fcc Cu(111) / D022 Al3Hf(112) junction, stacking from bottom to top, 15:3 coincidence cell, strain ≤ 3%, close-packed rows rotated by 11° from one crystal to the next
functional: DFT (r2SCAN)
remark: an idealized interface
interlayer spacing between the lower Cu and the upper Al3Hf: 2.19 Å
d_min(Cu–Al) across the lower Cu/upper Al3Hf interface: 2.38 Å
d_min(Cu–Hf) across the lower Cu/upper Al3Hf interface: 2.51 Å

Ta(NMe2)5 adsorbed on β-Si3N4(0001) with 6.0 OH and 6.0 NH per nm², coverage 0.67 per nm², intact
functional: HSE06-D3//r2SCAN+rVV10
remark: not checked against measurements; the surface is metastable, as it has a lower form; at best metastable, as a reacted form is lower in r2SCAN+rVV10
adsorption energy (negative if bound): -0.96 eV